Calculated properties

LAK on r²SCAN geometries run on amorphous InGaZnO4, O atom (bonded to 2 In, 1 Ga and 1 Zn; 3.18 Å from the defect) at an O vacancy (charge +2; the missing O was bonded to 1 In, 1 Ga and 1 Zn; nearest metals In at 2.1 Å, Ga at 2.3 Å, Zn at 2.4 Å, In at 3.0 Å and In at 3.4 Å) (remark: such values missed their lab check; a learned potential made the glass) finished: ¹⁷O QCC (C_Q) = -2.64 MHz